{"compound": "reactant complex of the gas-phase addition Nb((CH3)3CN)(N(CH3)2)3 + BH3 → NbH(BH2NC(CH3)3)(N(CH3)2)3", "system": "singlet state", "method": "PW6B95-D3(BJ)//ωB97X-D3(BJ)", "remark": "not checked against measurements", "enthalpy minus the summed enthalpies of the isolated reactants, all at 298 K [kJ/mol]": -199.5}